r2SCAN with semicore states predicts that a Ga atom (bonded to 5 O at 1.83 to 2.21 Å) in a-InGaZnO4 (cooling rate 3 K/ps) (defect-free, quenched sample 1) (remark: such values missed their lab check; a learned potential made the glass) has a quadrupole coupling C_Q of ⁷¹Ga of -14.4 MHz.